DFT results

When LaBiO3 in Pnma is calculated with r2SCAN, the hole polaron coupling constant (Froehlich alpha) is 3.30, the polaron binding energy for holes is 172 meV, the polaron-renormalized hole effective mass is 2.6 m_e and the effective longitudinal optical phonon frequency is 50 meV.